First-principles data

r²SCAN run on hexagonal LaYSi4 (space group P6/mmm) finished: states at Fermi level = 0.43 per eV per atom
r2SCAN+rVV10 with independent particles and HSE06's gap, where absorption reaches 1 per μm run on Cs2PtS2 (space group Immm) (remark: by direct transitions alone, 0.40 eV above the indirect gap) finished: photon energy at which absorption reaches 1 per μm = 2.75 eV
r²SCAN run on rhombohedral Rh3In2S2 (space group R-3m) finished: lowest plasma frequency of any direction = 3.05 eV, highest plasma frequency of any direction = 3.07 eV, root-mean-square Fermi velocity = 3.73 10⁵ m/s, resistivity times mean free path = 20.4 10⁻¹⁶ Ω m², resistivity times mean free path, along the best axis = 20.0 10⁻¹⁶ Ω m², resistivity times mean free path, along the worst axis = 20.5 10⁻¹⁶ Ω m²
r²SCAN run on triclinic NbP2O7 (space group P-1) (remark: the magnetic order is undecided) finished: magnetic moment = 0.1 μB/atom